DFT results

Within r2SCAN, a Zn atom (bonded to 4 O; to 5 O without the defect; 2.93 Å from the defect) at interstitial H (charge -1; as H on metal; nearest metals In at 1.8 Å, Zn at 1.9 Å, In at 2.5 Å, In at 2.8 Å and Zn at 2.8 Å) in amorphous In-Zn oxide (In:Zn = 1:1) (remark: not checked against measurements; a learned potential made the glass; usually not the lowest form at this charge; without the cell's charged background, about 0.2 eV higher per unit of positive charge; with the core hole its sign may differ) is found to have an initial-state Zn 1s binding energy relative to the average for zinc in the defect-free film of 0.03 eV and an initial-state ΔBE(Zn 1s) vs. the same atom without the defect of 0.32 eV.
Within r2SCAN, a Zn atom (bonded to 5 O; 3.46 Å from the defect) at interstitial H (charge -1; as H on metal; nearest metals Zn at 1.7 Å, Zn at 1.8 Å, Zn at 2.5 Å, Zn at 2.6 Å and Zn at 3.0 Å) in amorphous In-Zn oxide (In:Zn = 1:3) (remark: not checked against measurements; a learned potential made the glass; usually not the lowest form at this charge; includes a lasting rearrangement of the glass; without the cell's charged background, about 0.2 eV higher per unit of positive charge; with the core hole its sign may differ) is found to have an initial-state Zn 1s binding energy relative to the average for zinc in the defect-free film of -0.04 eV and an initial-state ΔBE(Zn 1s) vs. the same atom without the defect of 0.41 eV.
A Zn atom (bonded to 4 O; 3.18 Å from the defect) at an O vacancy holding two H (charge +2; as one H on metal and a hydroxyl; the missing O was bonded to 3 In; nearest metals In at 2.0 Å, In at 2.3 Å, In at 2.6 Å, In at 2.9 Å and In at 3.3 Å) in amorphous In-Ga-Zn oxide (In:Ga:Zn = 5:1:6) was studied in r2SCAN (remark: not checked against measurements; a learned potential made the glass; without the cell's charged background, about 0.2 eV higher per unit of positive charge; with the core hole its sign may differ), where its initial-state Zn 1s binding energy relative to the average for zinc in the defect-free film equals -0.50 eV and its initial-state ΔBE(Zn 1s) vs. the same atom without the defect equals 0.04 eV.
A Zn atom (bonded to 5 O; to 4 O without the defect; 3.09 Å from the defect) at interstitial H (charge -1; as a hydroxyl; nearest metals Ga at 2.5 Å, Ga at 2.5 Å, Ga at 2.8 Å, Ga at 2.9 Å and In at 3.0 Å) in amorphous InGaZnO4 was studied in r2SCAN (remark: not checked against measurements; a learned potential made the glass; metals trap two of the electrons, and in HSE06 such forms are almost never as stable as charge +1; includes a lasting rearrangement of the glass; without the cell's charged background, about 0.2 eV higher per unit of positive charge; with the core hole its sign may differ), where its initial-state Zn 1s binding energy relative to the average for zinc in the defect-free film equals -0.27 eV and its initial-state ΔBE(Zn 1s) vs. the same atom without the defect equals -0.17 eV.
Within r2SCAN, a Zn atom (bonded to 4 O; 1.97 Å from the defect) at an O vacancy (charge 0; the missing O was bonded to 1 In, 1 Ga and 1 Zn; nearest metals In at 1.9 Å, Zn at 2.0 Å, Ga at 2.0 Å, Zn at 3.2 Å and Zn at 3.3 Å) in amorphous indium gallium zinc oxide with an atomic ratio of In:Ga:Zn = 1:1:4 (remark: not checked against measurements; a learned potential made the glass; it may ionize in a larger cell; with the core hole its sign may differ) is found to have an initial-state Zn 1s binding energy relative to the average for zinc in the defect-free film of 0.35 eV and an initial-state ΔBE(Zn 1s) vs. the same atom without the defect of 0.58 eV.
A Zn atom (bonded to 4 O; 3.39 Å from the defect) at interstitial H (charge -1; as H on metal; nearest metals Ga at 1.6 Å, Ga at 2.2 Å, Ga at 3.0 Å, Zn at 3.1 Å and Zn at 3.3 Å) in non-crystalline Ga-Zn oxide of metal composition Ga:Zn = 1:1 was studied in r2SCAN (remark: not checked against measurements; a learned potential made the glass; usually not the lowest form at this charge; without the cell's charged background, about 0.2 eV higher per unit of positive charge; with the core hole its sign may differ), where its initial-state Zn 1s binding energy relative to the average for zinc in the defect-free film equals 0.32 eV and its initial-state ΔBE(Zn 1s) vs. the same atom without the defect equals 0.04 eV.
Within r2SCAN, a Zn atom (bonded to 4 O; 2.75 Å from the defect) at interstitial H (charge -1; as a hydroxyl; nearest metals Zn at 2.4 Å, Zn at 2.4 Å, In at 2.6 Å, Zn at 2.7 Å and Zn at 2.7 Å) in amorphous indium gallium zinc oxide with an atomic ratio of In:Ga:Zn = 1:3:6 (remark: not checked against measurements; a learned potential made the glass; metals trap two of the electrons, and in HSE06 such forms are almost never as stable as charge +1; without the cell's charged background, about 0.2 eV higher per unit of positive charge; with the core hole its sign may differ) is found to have an initial-state Zn 1s binding energy relative to the average for zinc in the defect-free film of -0.33 eV and an initial-state ΔBE(Zn 1s) vs. the same atom without the defect of -0.05 eV.
A Zn atom (bonded to 4 O; 3.78 Å from the defect) at an O vacancy holding two H (charge 0; as two H on metals; the missing O was bonded to 2 In and 1 Zn; nearest metals In at 2.1 Å, In at 2.1 Å, Zn at 2.2 Å, In at 3.2 Å and Zn at 3.2 Å) in amorphous indium gallium zinc oxide with an atomic ratio of In:Ga:Zn = 5:1:3 was studied in r2SCAN (remark: not checked against measurements; a learned potential made the glass; with the core hole its sign may differ), where its initial-state Zn 1s binding energy relative to the average for zinc in the defect-free film equals -0.34 eV and its initial-state ΔBE(Zn 1s) vs. the same atom without the defect equals -0.01 eV.
Within r2SCAN, a Zn atom (with a share of the trapped electrons; neighbours O at 1.93, 2.05 and 2.25 Å; nearest metal Ga at 2.41 Å; 4.02 Å from the defect) at interstitial H (charge -1; as a hydroxyl; nearest metals Zn at 2.3 Å, Zn at 2.3 Å, Ga at 2.5 Å, Ga at 2.8 Å and In at 3.0 Å) in amorphous In-Ga-Zn oxide (In:Ga:Zn = 1:1:2) (remark: not checked against measurements; a learned potential made the glass; metals trap two of the electrons, and in HSE06 such forms are almost never as stable as charge +1; without the cell's charged background, about 0.2 eV higher per unit of positive charge; with the core hole its sign may differ) is found to have an initial-state Zn 1s binding energy relative to the average for zinc in the defect-free film of 1.05 eV and an initial-state ΔBE(Zn 1s) vs. the same atom without the defect of 0.86 eV.
Within r2SCAN, a Zn atom (bonded to 4 O; 2.74 Å from the defect) at interstitial H (charge +1; as a hydroxyl; nearest metals Zn at 2.3 Å, Zn at 2.3 Å, Zn at 2.7 Å, Zn at 2.7 Å and Ga at 2.8 Å) in amorphous indium gallium zinc oxide with an atomic ratio of In:Ga:Zn = 2:1:3 (remark: not checked against measurements; a learned potential made the glass; without the cell's charged background, about 0.2 eV higher per unit of positive charge; with the core hole its sign may differ) is found to have an initial-state Zn 1s binding energy relative to the average for zinc in the defect-free film of 0.29 eV and an initial-state ΔBE(Zn 1s) vs. the same atom without the defect of 0.33 eV.
A Zn atom (bonded to 5 O; 3.73 Å from the defect) at interstitial H (charge -1; as H on metal; nearest metals Ga at 1.7 Å, Zn at 1.7 Å, In at 3.0 Å, Ga at 3.0 Å and In at 3.2 Å) in amorphous indium gallium zinc oxide with an atomic ratio of In:Ga:Zn = 2:2:1 was studied in r2SCAN (remark: not checked against measurements; a learned potential made the glass; usually not the lowest form at this charge; includes a lasting rearrangement of the glass; without the cell's charged background, about 0.2 eV higher per unit of positive charge; with the core hole its sign may differ), where its initial-state Zn 1s binding energy relative to the average for zinc in the defect-free film equals -0.26 eV and its initial-state ΔBE(Zn 1s) vs. the same atom without the defect equals 0.02 eV.
Within r2SCAN, a Zn atom (bonded to 4 O; 2.98 Å from the defect) at an O vacancy (charge 0; the missing O was bonded to 1 In and 1 Ga; nearest metals Ga at 1.6 Å, In at 1.7 Å, Ga at 2.8 Å, Zn at 3.0 Å and Ga at 3.7 Å) in amorphous In-Ga-Zn oxide (In:Ga:Zn = 1:4:1) (remark: not checked against measurements; a learned potential made the glass; with the core hole its sign may differ) is found to have an initial-state Zn 1s binding energy relative to the average for zinc in the defect-free film of -0.15 eV and an initial-state ΔBE(Zn 1s) vs. the same atom without the defect of 0.17 eV.